With r²SCAN+rVV10//rev-vdW-DF2, we obtain for H₂ on Ru(0001) with 13.8 preadsorbed H atoms per nm² (1.02 nm² surface supercell) (remark: the same calculation in rev-vdW-DF2 missed its lab check on clean surfaces; it may split as it lands) an adsorption energy penalty vs. the clean surface (positive = weaker binding) of 0.30 eV.